{"compound": "WCo5", "space_group": "P-62m", "method": "EAM (force field)", "volume [Å³ per atom]": 11.9}
{"compound": "CaPd4Ge2", "space_group": "P4_2/mnm, No. 136", "system": "(001) surface plane, film thickness 5.8 Å", "method": "HSE06 hybrid DFT", "density of states N(E) averaged over approximately EF ± 0.2 eV [states/eV per atom]": 0.326}
{"compound": "nickel diantimonide (NiSb2)", "space_group": "Pa-3, No. 205", "system": "neutral B_i center, 24-atom simulation cell", "method": "r2SCAN meta-GGA", "largest atomic shift in the host crystal [Å]": 0.266}
{"compound": "BaGa4", "space_group": "I4/mmm, No. 139", "system": "Ge_Ga center (4-fold site), site fraction 1/20", "method": "r²SCAN+SOC", "density of states N(E) averaged over approximately EF ± 0.4 eV [states/eV per atom]": 0.247}
{"compound": "CuAuSn", "space_group": "I4/mmm", "system": "(100) surface, 6.1 Å film", "method": "GGA-PBEsol", "remark": "doubtful: the k-mesh, or the interpolation on it, may be too coarse", "electron work function [eV]": 4.59}
{"compound": "CrAl2", "space_group": "I4_1/amd, No. 141", "method": "r2SCAN meta-GGA", "calculated energy band gap [eV]": 0.00}
{"compound": "CaPtH4", "space_group": "Immm", "system": "(100) surface, 3.9 Å film", "method": "HSE06 hybrid DFT", "ionization energy [eV]": 6.68}
{"compound": "La2Rh3Ge", "space_group": "R-3m, No. 166", "system": "neutral Rh_Ge center, 24-atom simulation cell", "method": "r2SCAN meta-GGA", "density of states N(E) averaged over approximately EF ± 0.4 eV [states/eV per atom]": 0.489}
{"compound": "Y5NiAu4", "space_group": "P4/mmm, No. 123", "system": "(110) surface plane, film thickness 5.0 Å", "method": "r2SCAN meta-GGA", "electron work function [eV]": 3.23}
{"compound": "Sc5AlN6", "space_group": "P-3m1", "system": "Y substituting for Sc (site 3 of 3), 1 in 20", "method": "HSE06 hybrid DFT", "remark": "doubtful: it includes the strain energy of another functional's geometry", "ΔE_sub [eV]": 1.33}
{"compound": "YSi2", "space_group": "P6/mmm", "system": "Ag substituting for Y, 1 in 8", "method": "GGA-PBEsol", "ΔE_sub [eV]": 3.66}
{"compound": "Ru3Ga2Al", "system": "(010) film, about 13 Å thick ({110} on the underlying cubic axes), with Ge for the outermost Ga", "method": "HISS", "density of states N(E) averaged over approximately EF ± 0.2 eV [states/eV per atom]": 0.390}
{"compound": "CoNi3B4", "space_group": "Pm", "method": "GGA-PBEsol", "ΔEf [eV atom⁻¹]": -0.34}
{"compound": "Y2HfPt3Si4", "space_group": "P-4m2", "system": "neutral Y vacancy, 30-atom cell", "method": "GGA-PBEsol", "density of states N(E) averaged over approximately EF ± 0.4 eV [states/eV per atom]": 0.409}
{"compound": "Sc7BCl12", "space_group": "R-3, No. 148", "system": "Mg_Sc center (next to 6 Cl), site fraction 1/14", "method": "HSE06 hybrid DFT", "density of states N(E) averaged over approximately EF ± 0.4 eV [states/eV per atom]": 0.346}
{"compound": "InSb3STe5", "space_group": "Cm, No. 8", "system": "2D sheet, layer count 3", "method": "HISS", "calculated energy band gap [eV]": 0.64}
{"compound": "YScAlInN4", "space_group": "P2/m, No. 10", "system": "neutral V_Sc center, 32-atom cell, chemical potentials of the pure elements", "method": "r2SCAN meta-GGA", "formation energy [eV]": 9.11}
{"compound": "NiCu5Al2", "space_group": "P4/mmm, No. 123", "system": "neutral Al_Cu center (next to 4 Al, 6 Cu and 2 Ni), 32-atom simulation cell", "method": "GGA-PBEsol", "density of states N(E) averaged over approximately EF ± 0.4 eV [states/eV per atom]": 0.338}
{"compound": "MnCoGe", "space_group": "P63/mmc", "system": "(10-10) surface, 13.9 Å film", "method": "HSE06 hybrid DFT", "net magnetic moment μ [μB per atom]": 1.55}
{"compound": "NaCN4H3O", "space_group": "Pmma, No. 51", "system": "P_C center, site fraction 1/4", "method": "HSEsol", "calculated largest energy gap near the Fermi level [eV]": 1.915, "calculated energy of the lowest unoccupied state relative to the highest occupied state [eV]": 1.915, "M_tot per cell [μB]": 1, "maximum atom-resolved spin moment [μB]": 0.218}
{"compound": "BaCa3Pd", "space_group": "Pm-3m, No. 221", "system": "Cd_Pd center, site fraction 1/8", "method": "r²SCAN+rVV10", "remark": "doubtful", "ΔE_sub [eV]": 1.17}
{"compound": "TaSn2PtSe8", "space_group": "P3m1", "system": "S substituting for Se (site 5 of 8), 1 in 32", "method": "HSE06 hybrid DFT", "density of states N(E) averaged over approximately EF ± 0.4 eV [states/eV per atom]": 0.157}
{"compound": "Sr2Cu", "space_group": "Pnma, No. 62", "method": "SOGGA", "remark": "doubtful: it includes the strain energy of another functional's geometry", "ΔEf [eV atom⁻¹]": 0.01}
{"compound": "FeCoTe4", "space_group": "P2/m", "system": "sheet, 1 layer", "method": "r²SCAN+rVV10", "remark": "doubtful", "electron spin polarization in an energy window around EF [%]": -21.83}